Computed values

## barium ferroniobate [P4/mmm, tetragonal], input structure: Amm2 (No. 38)
r²SCAN results
density of states within about 0.2 eV of the Fermi energy: 0.141 states/eV per atom
spin polarisation in the vicinity of the Fermi level: -52.18 %
maximum site-projected spin moment: 3.801 μB
energy relative to the P4/mmm phase: 0.00 meV atom⁻¹

## La2YLuO6 [Pm, monoclinic]
MS2 results
remark: doubtful
harmonic average of the effective mass of holes over crystal directions: 7.340 m_0

## SnCSi2Te8 [P3m1, trigonal]
PET-OMAD-S (machine-learned potential) results
remark: doubtful: it includes the strain energy of another functional's geometry
E_form: 0.6 eV/atom

## Pb2CGe [Cm, monoclinic]
PET-MAD-S 1.6 (machine-learned potential) results
remark: without LO-TO splitting
ω_max(Γ): 464 cm⁻¹

## Ga3PAsSb [Imm2, orthorhombic], +0.5% isotropic strain within the (001) plane
GLLB-SC results
theoretical direct band gap: 0.728 eV

## KScNb2O6 [Amm2]
SCAN results
density of states within about 0.2 eV of the Fermi energy: 0.326 states/eV per atom

## Au2CoIn [P3m1, trigonal]
GGA-PBE results
theoretical electronic band gap: 0.0 eV

## ordered BiTe0.5Se0.5 [P3m1, trigonal]
GFN1-xTB (tight binding) results
C44: 24.29 GPa

## ZnMn3Te4 [P-3m1, trigonal]
GGA-PBEsol results
volume: 21 A^3/atom

## ordered ZnS0.5Se0.5 [Ima2, orthorhombic]
PBE+D3 results
remark: doubtful: it includes the strain energy of another functional's geometry
E_form: -0.8 eV/atom

## ordered AlP0.6As0.4 [R3m, rhombohedral], under uniaxial strain of -1% in the [0001] direction
MACE-MPA-0 (machine-learned potential) results
lowest q = 0 optical phonon frequency ν_opt (minus sign if imaginary): 62.79 cm⁻¹

## GaAl5P5N [Cm, monoclinic]
GFN1-xTB (tight binding) results
bulk modulus B: 71 GPa